According to GGA-PBEsol, Cr2La2C3 (space group C2/m, No. 12) has a near-Fermi-level density of states (DOS, window half-width ≈ 0.4 eV) of 0.682 states/eV per atom.

According to HISS, the Br_Se defect (next to 3 Ta) in a sheet of TaVCSe2 (doped with 25% bromine) has a near-Fermi-level density of states (DOS, window half-width ≈ 0.4 eV) of 0.203 states/eV per atom.

At the LDA level, the neutral V_U defect in AgUCsSe3 (space group Cmcm, No. 63) (36 atoms/cell) shows a near-Fermi-level density of states (DOS, window half-width ≈ 0.4 eV) of 0.848 states/eV per atom, a spin polarization around the Fermi energy of 88.78 %, a M_tot per cell of 6 μB and a highest spin magnetic moment among all atomic sites of 1.687 μB.

At the r²SCAN level, Ge substituting for In in Rh3In (space group I4/mmm) (1 in 8) shows a near-Fermi-level density of states (DOS, window half-width ≈ 0.4 eV) of 0.964 states/eV per atom.

At the r²SCAN level, the Bi_Ti defect (6-fold site) in CoTi2 (space group Fd-3m, No. 227) (1/16 substitution) shows a near-Fermi-level density of states (DOS, window half-width ≈ 0.4 eV) of 0.979 states/eV per atom.

According to r2SCAN+SOC, Ag10Pd7Cu (space group Cm, No. 8) (middle pair) has a near-Fermi-level density of states (DOS, window half-width ≈ 0.4 eV) of 0.330 states/eV per atom.

According to rev-vdW-DF2, Si substituting for Ga in ZrCu2Ga (space group Fm-3m) (1 in 8) has a near-Fermi-level density of states (DOS, window half-width ≈ 0.4 eV) of 0.308 states/eV per atom.

According to HSEsol, the Hf_Nb defect (14-fold site) in Nb3N (space group Pnma, No. 62) (1/24 substitution) has a near-Fermi-level density of states (DOS, window half-width ≈ 0.4 eV) of 0.365 states/eV per atom.

According to LDA, the Mn_Ta defect in CuCo2Ta (space group Fm-3m, No. 225) (1/8 substitution) has a near-Fermi-level density of states (DOS, window half-width ≈ 0.4 eV) of 0.668 states/eV per atom, a spin polarization around the Fermi energy of 9.71 %, a M_tot per cell of 3.115 μB and a highest spin magnetic moment among all atomic sites of 2.550 μB.

At the AM05 level, the Pd_Al defect in MoSi2-type AlAu2 (space group I4/mmm, No. 139) (1/9 substitution) shows a near-Fermi-level density of states (DOS, window half-width ≈ 0.4 eV) of 0.277 states/eV per atom.

At the GGA-PBEsol level, Al6Cu3Mn (space group P3m1, No. 156) shows a near-Fermi-level density of states (DOS, window half-width ≈ 0.4 eV) of 0.360 states/eV per atom, a spin polarization around the Fermi energy of -36.01 % and a highest spin magnetic moment among all atomic sites of 1.585 μB.

According to HSE, a neutral Ni interstitial in BaNi4Au8 (space group I4/mmm) (26-atom cell) has a near-Fermi-level density of states (DOS, window half-width ≈ 0.4 eV) of 0.430 states/eV per atom.

According to BEEF-vdW, NaIn3 (space group Pm-3m) (remark: doubtful) has a near-Fermi-level density of states (DOS, window half-width ≈ 0.4 eV) of 0.404 states/eV per atom.

At the r²SCAN level, the Sb_Te defect (next to 3 Ti) in PtTiTe4 (space group P-3m1, No. 164) (1/16 substitution) (remark: doubtful) shows a near-Fermi-level density of states (DOS, window half-width ≈ 0.4 eV) of 0.346 states/eV per atom.

At the GGA-PBEsol level, the neutral La_Pt defect (site 2 of 5) in Pt8La2P (space group Cm, No. 8) (33 atoms/cell) shows a near-Fermi-level density of states (DOS, window half-width ≈ 0.4 eV) of 0.505 states/eV per atom.

According to OFR2, hexagonal NbB2 has a near-Fermi-level density of states (DOS, window half-width ≈ 0.4 eV) of 0.323 states/eV per atom.

According to GGA-PBEsol, Hf3Ni2Si4 (space group C2/m) has a near-Fermi-level density of states (DOS, window half-width ≈ 0.4 eV) of 0.362 states/eV per atom.

According to optB88-vdW, Pb substituting for In in InBiO2 (space group R-3m) (1 in 7) has a near-Fermi-level density of states (DOS, window half-width ≈ 0.4 eV) of 0.134 states/eV per atom.

According to r2SCAN+rVV10, SnNi9Hf2 (space group P4/mmm, No. 123) (remark: doubtful) has a near-Fermi-level density of states (DOS, window half-width ≈ 0.4 eV) of 0.360 states/eV per atom.

According to r²SCAN, Ta substituting for V (site 1 of 3) in V6MoRu (space group P4/mmm) (1 in 24) has a near-Fermi-level density of states (DOS, window half-width ≈ 0.4 eV) of 1.022 states/eV per atom.

According to r²SCAN, the neutral In_i defect in In3PtBa (space group P4/nmm, No. 129) (30 atoms/cell) has a near-Fermi-level density of states (DOS, window half-width ≈ 0.4 eV) of 0.446 states/eV per atom.

According to HSE, the neutral V_Co defect in CoTaSi (space group Pnma, No. 62) (24 atoms/cell) has a near-Fermi-level density of states (DOS, window half-width ≈ 0.4 eV) of 0.293 states/eV per atom.

At the r²SCAN level, the Pb_W defect in orthorhombic WP2 (1/12 substitution) shows a near-Fermi-level density of states (DOS, window half-width ≈ 0.4 eV) of 0.256 states/eV per atom.

According to r2SCAN+SOC, Ti2Ge (space group I4/mmm) has a near-Fermi-level density of states (DOS, window half-width ≈ 0.4 eV) of 0.925 states/eV per atom.

According to HSE, the neutral Ge_Ag defect in AgY2Ge2 (space group P4/mbm, No. 127) (30 atoms/cell) has a near-Fermi-level density of states (DOS, window half-width ≈ 0.4 eV) of 0.316 states/eV per atom.

At the vdW-DF3-opt1 level, Rb2NbCl6 (space group Fm-3m) shows a near-Fermi-level density of states (DOS, window half-width ≈ 0.4 eV) of 0.755 states/eV per atom.

At the GGA-PBEsol level, the Rh_Co defect in SnCo2Mn (space group Fm-3m, No. 225) (1/16 substitution) shows a near-Fermi-level density of states (DOS, window half-width ≈ 0.4 eV) of 0.442 states/eV per atom, a M_tot per cell of 40.15 μB and a highest spin magnetic moment among all atomic sites of 3.183 μB.

According to LDA, AlGa4Zn3Ca2 (space group P-4m2, No. 115) has a near-Fermi-level density of states (DOS, window half-width ≈ 0.4 eV) of 0.294 states/eV per atom.

At the r²SCAN level, Cu substituting for Cr in Ti2CrIr2CoGa2 (space group P-4m2) (1 in 4) shows a near-Fermi-level density of states (DOS, window half-width ≈ 0.4 eV) of 0.360 states/eV per atom, a spin polarization around the Fermi energy of 17.66 % and a highest spin magnetic moment among all atomic sites of 3.274 μB.

At the r²SCAN level, the Sn_Al defect (site 1 of 3) in Al5NiRh6 (space group Cmmm, No. 65) (1/15 substitution) shows a near-Fermi-level density of states (DOS, window half-width ≈ 0.4 eV) of 0.347 states/eV per atom, a spin polarization around the Fermi energy of -39.73 %, a M_tot per cell of 4.161 μB and a highest spin magnetic moment among all atomic sites of 1.006 μB.

According to optB88-vdW, beta-Cr2N (space group P-31m) has a near-Fermi-level density of states (DOS, window half-width ≈ 0.4 eV) of 1.038 states/eV per atom.

At the LDA level, Y3Sb (space group P1) shows a near-Fermi-level density of states (DOS, window half-width ≈ 0.4 eV) of 1.368 states/eV per atom.